First-principles data

Formula, System, Theory, Remark, Quadrupole coupling eQVzz/h of ⁶⁷Zn [MHz], Field-gradient asymmetry η, Net spin on the atom (in its Voronoi cell) [electrons], Net s spin on the atom (in its PAW sphere) [electrons], Net p spin on the atom (in its PAW sphere) [electrons], Net d spin on the atom (in its PAW sphere) [electrons]
zincite (zinc oxide), "substitutional iridium impurity at the zinc site, charge +2, spin 1/2, about Cs symmetry, nucleus: Zn with 4 O at 1.94 to 2.01 Å, 3.5 Å from the atom with the most spin, mean of 2 alike", DFT-HSE06, sensitive to the k-mesh, 18.4, 0.07, 0.012, 0.003, 0.005, 0.005